Simulation summary

Formula & System & Functional & Remark & Result \\
\hline
In on P's site near the interface of pseudomorphic In0.5Ga0.5As on InP(001) & 8.1 Å into the InP from interface 1, at a site bonded to 4 In & r²SCAN & one site in one model; one charge is only metastable; the same calculation in HSE06 missed its lab check & +1/0 CTL relative to the In$_{0.5}$Ga$_{0.5}$As VBM -0.04 eV; 0/-1 CTL relative to the In$_{0.5}$Ga$_{0.5}$As VBM 0.27 eV; -1/-2 CTL relative to the In$_{0.5}$Ga$_{0.5}$As VBM 0.69 eV \\
O on As's site near the interface of Al2O3 on As-terminated In0.5Ga0.5As(001) & 9.4 Å into the In0.5Ga0.5As from interface 2, the lower As-terminated (001) face of In0.5Ga0.5As against Al2O3, at a site bonded to 2 Ga + 2 In & HISS & one site in one model; one charge is only metastable; the same calculation in HSE06 missed its lab check & +1/0 CTL relative to the In$_{0.5}$Ga$_{0.5}$As VBM 1.07 eV; +1/-1 CTL relative to the In$_{0.5}$Ga$_{0.5}$As VBM 0.93 eV \\